Computed values

Q: What does SCAN+rVV10 give for In5As4P in Imm2?
A: The enthalpy of formation is -0.3 eV per atom.

Q: What does AM05 give for Mn2AlIn3 in Fmmm (remark: doubtful: it includes the strain energy of another functional's geometry)?
A: The enthalpy of formation is 0.1 eV per atom.

Q: What does PBEsol give for tetragonal CdLaZnIn₂ in I4mm, tetragonal?
A: The enthalpy of formation is -0.4 eV per atom.

Task: estimate the LDA result for tetragonal Sr₂ScBiO₆ in I4/m, tetragonal (remark: doubtful: it includes the strain energy of another functional's geometry).
Answer: enthalpy of formation -2.8 eV per atom

Q: What does PBEsol give for trigonal CGe₅Si₂ in P3m1, trigonal?
A: The enthalpy of formation is 0.3 eV per atom.

Q: What does mBEEF give for rhombohedral LaHfP₂ in R3̄m, rhombohedral?
A: The enthalpy of formation is -1.5 eV per atom.

Q: What does r2SCAN give for monoclinic MgZnHfTiN₄ in P2/m, monoclinic?
A: The enthalpy of formation is -1.3 eV per atom.

Task: estimate the PBEsol result for tetragonal NaAgPo in P4/nmm, tetragonal.
Answer: enthalpy of formation -0.4 eV per atom

Task: estimate the PBEsol result for orthorhombic InGaSb₂P₄ in Amm2, orthorhombic.
Answer: enthalpy of formation 0.0 eV per atom

Q: What does PET-OMat-S (machine-learned potential) give for Ga4Sb3P in P-43m?
A: The enthalpy of formation is -0.2 eV per atom.

Q: What does r2SCAN give for tetragonal Ti₂V₂Au in I4/mmm, tetragonal?
A: The enthalpy of formation is -0.2 eV per atom.

Task: estimate the r²SCAN+rVV10 result for rhombohedral CdHg₃SeTe₃ in R3m, rhombohedral (remark: doubtful: it includes the strain energy of another functional's geometry).
Answer: enthalpy of formation -0.3 eV per atom

Task: estimate the r2SCAN result for orthorhombic Mg₂NbN₃ in Cmcm, orthorhombic.
Answer: enthalpy of formation -1.2 eV per atom

Q: What does MS0 give for orthorhombic MoAs₂ (molybdenum diarsenide) in Cmc2₁, orthorhombic (remark: doubtful: it includes the strain energy of another functional's geometry)?
A: The enthalpy of formation is -0.2 eV per atom.

Task: estimate the rVV10 result for tetragonal Nb₂SiP in P4mm, tetragonal.
Answer: enthalpy of formation -0.5 eV per atom

Task: estimate the MS2 result for orthorhombic ScAl₂N₃ in Imm2, orthorhombic (remark: doubtful: it includes the strain energy of another functional's geometry).
Answer: enthalpy of formation -1.5 eV per atom